Calculated properties

AuPt₂Mg₃ (P4/mmm), +1.5% (110) biaxial strain, out-of-plane dimension fixed | DFT (PBEsol) | DOS within ~0.2 eV of E_F 0.253 states/eV per atom | E(ε) − E(0) 5.720 meV atom⁻¹ | mean biaxial stress (tension positive) 3.651 GPa
CuIrY₂C (P4/mmm) | DFT (LDA) | DOS within ~0.2 eV of E_F 0.313 states/eV per atom
TaHf₃O (Pm3̄m), ε_[110] = +4.5%, uniaxial | AM05 | DOS within ~0.2 eV of E_F 0.599 states/eV per atom | E(ε) − E(0) 21.41 meV atom⁻¹ | applied uniaxial stress (σ > 0 for tension) 8.739 GPa
Zn₂AgTa (P4mm) | hybrid DFT (HSE06) | DOS within ~0.2 eV of E_F 0.256 states/eV per atom | average band velocity magnitude at E_F 8.528 10⁵ m/s